{"compound": "diffusion of the pair of substitutional Ge and a vacancy on Si sites along the Σ7 (321)[-111] symmetric tilt grain boundary in diamond-cubic Si", "system": "charge state q = 0", "method": "DD-PBE0", "remark": "not checked against measurements", "segregation energy from the same defect in bulk Si (negative if bound) [eV]": -2.96}